GaRuMnTa in F$\bar{4}$3m, no. 216 / PBEsol+DMFT / calculated electronic band gap 0.0 eV
LiSr4Nb3O12 in Im-3m / DD-r2SCANH / calculated electronic band gap 4.6 eV
Y$_3$CBi (100) surface in P4/mbm, no. 127, slab thickness = 3.4 Å / GGA-PBEsol / calculated electronic band gap 0.0 eV
ZrCu$_2$Na$_2$S$_4$ (001) surface in C2/m, no. 12, slab thickness = 6.5 Å / HSE12s / calculated electronic band gap 1.1 eV
CsCl-type CoSc (110) surface, slab thickness = 6.5 Å / HSE03 / calculated electronic band gap 0.0 eV [experiment: bulk CoSc (CsCl type, Pm-3m): band gap 0 eV (a metal, no gap)]
VGeO$_4$ in I4$_1$md, no. 109 / HSE / calculated electronic band gap 2.8 eV
Pt$_2$LaMg$_2$ (100) surface in I4/mmm, no. 139, slab thickness = 10.2 Å / GGA-PBEsol / calculated electronic band gap 0.0 eV
Pd$_6$La$_2$B in P$\bar{3}$m1, no. 164 / HSE / calculated electronic band gap 0.0 eV